{"compound": "GdScO3", "space_group": "P21/m", "system": "(001) surface, 12.0 Å film", "method": "HSE06", "largest local spin magnetic moment μ_spin [μB]": 6.936}
{"compound": "GdNbO4 (gadolinium niobate)", "space_group": "I41/amd", "method": "GGA-PBEsol", "largest local spin magnetic moment μ_spin [μB]": 6.787}
{"compound": "MgVO3", "space_group": "Cmcm", "method": "LAK", "largest local spin magnetic moment μ_spin [μB]": 1.028}
{"compound": "CoCrO4 (cobalt chromate)", "space_group": "Cmcm", "method": "HSE06", "largest local spin magnetic moment μ_spin [μB]": 1.058}